DFT results

crystal; space group; method; remark; result
TiICl3; P21/m; r2SCAN+rVV10; -; "theoretical direct gap E_g^dir 2.09 eV; bandgap calculated with spin–orbit coupling (SOC) 1.96 eV"
Ba₂HO₃Sc; P4/nmm; HSE; -; "theoretical direct gap E_g^dir 5.03 eV; bandgap calculated with spin–orbit coupling (SOC) 4.90 eV"
Cs2NaAlBr6; P-3m1; HSE; -; "theoretical direct gap E_g^dir 4.42 eV; bandgap calculated with spin–orbit coupling (SOC) 4.39 eV"
GdNaSTe; R3m; HSE; -; "theoretical direct gap E_g^dir 1.90 eV; bandgap calculated with spin–orbit coupling (SOC) 1.68 eV"
CeCsFeS₃; P2₁/m; HSE; -; theoretical direct gap E_g^dir 2.34 eV
Ba2InMoO6; I4/mmm; HSE; -; theoretical direct gap E_g^dir 1.67 eV
C₆H₅N₃O; P2₁/c; r2SCAN+rVV10; -; theoretical direct gap E_g^dir 3.42 eV
Ba₂Co₂F₁₁; P3₂; HSE; -; theoretical direct gap E_g^dir 4.01 eV
S₃SmTm; Pnma; HSE; 4f levels left out; theoretical direct gap E_g^dir 1.49 eV
Hg₂IrLi₂O₆; C2/m; HSE; -; theoretical direct gap E_g^dir 1.43 eV
Sr3TiO5; I4/mcm; HSE; -; "theoretical direct gap E_g^dir 4.60 eV; bandgap calculated with spin–orbit coupling (SOC) 4.60 eV"
RbAcSiO4; P21/m; HSE; -; "theoretical direct gap E_g^dir 5.84 eV; bandgap calculated with spin–orbit coupling (SOC) 5.72 eV; theoretical direct gap E_g,dir with spin-orbit coupling included 5.82 eV"